Computed values

With EAM (force field), we obtain for FePd2Cu (space group P4/mmm) (+1.5% strain applied along the [001] axis) an energy relative to the unstrained cell of 0.531 meV/atom and a uniaxial stress, positive in tension of 0.901 GPa.
Calculations on Ga3Al2As3P2 (space group Cm) (+2.25% [001]/[010] shear strain) with MACE-MPA-0 (machine-learned potential) yield an energy relative to the unstrained cell of 1.846 meV/atom and a shear stress of 1.173 GPa.
Calculations on MgIr3 (space group Imm2) (-1.5% biaxial strain in the (001) plane) with PET-OMat-S (machine-learned potential) yield an energy relative to the unstrained cell of 10.21 meV/atom and a mean in-plane stress, positive in tension of -7.591 GPa.
Calculations on CdBe4S2Se3 (space group Imm2) (-1.5% strain applied along the [010] axis) with r2SCAN yield an energy relative to the unstrained cell of 1.604 meV/atom and a uniaxial stress, positive in tension of -1.931 GPa.
Calculations on Ga3AlPAs3 (space group Pmm2) (+1.5% equibiaxial strain in (001), other strain components zero) with SevenNet-0 (machine-learned potential) yield an energy relative to the unstrained cell of 4.605 meV/atom and a mean in-plane stress, positive in tension of 2.077 GPa.
Calculations on SrVF6 (space group R-3m) (+2% equibiaxial strain in (11-20), other strain components zero) with SevenNet-l3i5+D3(BJ) (machine-learned potential) yield an energy relative to the unstrained cell of 4.097 meV/atom and a mean in-plane stress, positive in tension of 2.301 GPa.
Calculations on LiNbO3-type zinc tin trioxide (space group R3c) (+3% strain applied along the [1-100] axis) with r2SCAN yield an energy relative to the unstrained cell of 7.256 meV/atom and a uniaxial stress, positive in tension of 6.845 GPa.
Calculations on ScInS2 (space group R3m) (-3.6% equibiaxial strain in (0001)) with r²SCAN+rVV10 yield an energy relative to the unstrained cell of 22.65 meV/atom and a mean in-plane stress, positive in tension of -4.649 GPa.
With optPBE-vdW, we obtain for MgZnO2 (space group Pmn2_1) (+0.8% equibiaxial strain in (001)) an energy relative to the unstrained cell of 0.755 meV/atom and a mean in-plane stress, positive in tension of 1.079 GPa.
Calculations on Sn3GeSi6 (space group R3m) (+2.25% shear strain between [0001] and [11-20]) with r2SCAN yield an energy relative to the unstrained cell of 1.683 meV/atom and a shear stress of 0.978 GPa.
Calculations on strontium hexafluorogermanate (space group Fm-3m) (-1.2% equibiaxial strain in (111)) with r²SCAN+SOC yield an energy relative to the unstrained cell of 0.575 meV/atom and a mean in-plane stress, positive in tension of -0.411 GPa.
Calculations on CuTlTe2 (space group I-42d) (-1.5% equibiaxial strain in (001)) with PET-MAD-S 1.6 (machine-learned potential) yield an energy relative to the unstrained cell of 2.067 meV/atom and a mean in-plane stress, positive in tension of -0.682 GPa.